DFT results

We ran HSE06-D3(BJ)//r2SCAN+rVV10 on the reaction Mg* + 2 HCOOH(g) → Mg vacancy holding 2 H + Mg(HCOO)2(g) at a top Mg atom (originally bonded to 5 O) on bare MgO(100) (1.41 nm² cell) (remark: r2SCAN+rVV10 missed its lab check on which materials etch) and found that its overall reaction energy per atom removed is 0.91 eV.
We ran r2SCAN+rVV10 on the reaction In* + 3 F* + CO(g) → In vacancy + InF3(CO)(g) at a top In atom (originally bonded to 3 O and 3 F) on bixbyite-structure In$_{2}$O$_{3}$(111) fluorinated to 3.4 F per nm² (1.78 nm² supercell) (remark: not checked against measurements) and found that its overall reaction energy per atom removed is 6.10 eV.
We ran r2SCAN+rVV10 on the reaction Hf* + 4 Cl* + 3 HNMe2(g) → Hf vacancy + HfCl(NMe2)3(g) + 3 HCl(g) at a top Hf atom (originally bonded to 4 O and 3 Cl) on Cl-covered monoclinic HfO$_{2}$($\bar{1}$11), 9.2 Cl atoms/nm² (1.31 nm² supercell) (remark: this method missed its lab check on which materials etch; includes the strain of a crowded layer; may include a rearrangement of the surface) and found that its overall reaction energy per atom removed is 4.17 eV.
When the reaction Sc* + 3 F* + TMEDA(g) → Sc vacancy + ScF3(TMEDA)(g) (TMEDA = tetramethylethylenediamine) at a top Sc atom (originally bonded to 5 F) on 5-fold site on the ScF$_{3}$(100) surface (1.62 nm² supercell) is calculated with RPBE//r2SCAN+rVV10 (remark: not checked against measurements; the vacancy's form may be peculiar to r2SCAN+rVV10), the overall reaction energy per atom removed is 3.14 eV.